Simulation summary

At the r²SCAN+rVV10 level, monoclinic SnMoPtSe6 (space group Cm) (remark: doubtful: the cell and its end members may not have kept one structure) shows a mixing enthalpy with respect to C2/m Sn2PtSe6 and C2/m Mo2PtSe6 of 130.2 meV atom⁻¹.